Computed values

## Al2InN3 (P3m1), neutral nitrogen vacancy defect (Vac_N) (site 1 of 6), 36-atom supercell
PBEsol results
remark: doubtful
net spin moment of the cell: 0.125 μB
largest spin moment on one atom: 0.015 μB

## Al4MnTe8Zn (P1), neutral aluminum vacancy defect (Vac_Al) (site 2 of 2), 28-atom supercell
PBEsol results
net spin moment of the cell: 7 μB
largest spin moment on one atom: 3.802 μB